First-principles data

Cl2 F3 K5 (R-3m) (at 3 gigapascals) was studied in PBEsol, where its electron effective mass m* equals 0.49 m₀.
Within PBE, CsCl-type CsAu (-2% [110] uniaxial strain) is found to have an energy relative to the unstrained structure of 0.831 meV/atom and a σ_uniaxial (tensile > 0) of -0.321 GPa.
Si8 Ti3 V1 (Amm2) (ε_biax = -1.6% in the (001) plane) was studied in LDA, where its D(E) averaged from about 0.4 eV below to about 0.4 eV above E_F equals 0.358 states/eV per atom, its energy relative to the unstrained structure equals 8.763 meV/atom and its half-trace of the in-plane stress tensor (compression negative) equals -6.729 GPa.
O3 Si1 Zn1 (Cm) was studied in SevenNet-l3i5 (machine-learned potential) (remark: without LO-TO splitting), where its highest Γ-point phonon frequency equals 945 cm-1.
In3 N4 Sc1 (P3m1) was studied in r2SCAN, where its formation energy from the elements equals -0.55 eV atom⁻¹.
wurtzite InAs (P63mc) was studied in PET-OMat-S (machine-learned potential), where its incompressibility equals 47 GPa. Measurements on InAs (F-43m) find a bulk modulus of 59.1 GPa (300 K).
Within LDA, Cd1 Ga4 Mg1 O8 (F-43m) (ε_biax = +2% in the (001) plane) is found to have a V/N of 11.0 Å³ per atom.
Within PBE, ScCo3P2 (P6/mmm) (+3.6% shear strain between [1-100] and [0001]) is found to have a total magnetic moment per atom of 0.02 μB per atom.
Within LDA, cubic BaZrO3 (Pm-3m) (ε_biax = -2.25% in the (001) plane) is found to have an ε_∞ (isotropic average) of 4.919. Experiment gives unstrained BaZrO3 (Pm-3m) an electronic permittivity of 4.
Within PBE, MgZn3Te4 (Cm) is found to have a density ρ of 4.927 g/cm3, an average nearest-neighbor distance of 2.694 Å, a lattice parameter a of 16.43 Å, a lattice parameter b of 4.418 Å, a lattice constant c of 7.664 Å and a conventional-cell β of 117.7 °.
Within r2SCAN, cubic CdTe is found to have a hole conductivity effective mass (directional harmonic mean) of 0.206 m₀, a Hill shear modulus of 14.03 GPa, a Hill Young's modulus E_H of 37.73 GPa, an elastic stiffness constant C11 of 51.71 GPa and an elastic stiffness constant C12 of 35.04 GPa. In the lab, it shows a hole mass of 0.72 m_e, a shear modulus of 14.2 GPa, a Young's modulus of 38.1 GPa (literature aggregate value), a C11 of 53.8 GPa (zinc blende, 298 K) and a C12 of 37.4 GPa (zinc blende, 298 K).
Mn4N (P-43m) was studied in LAK (remark: doubtful), where its calculated energy gap equals 0.00 eV.